Task: estimate the LAK result for FeRhPdSn (F-43m) (15 GPa).
Answer: density of states within about 0.2 eV of the Fermi level 0.642 states/eV per atom, mean Fermi velocity 3.865 10⁵ m/s, spin polarisation near the Fermi level -39.04 % and largest spin moment on one atom 3.255 μB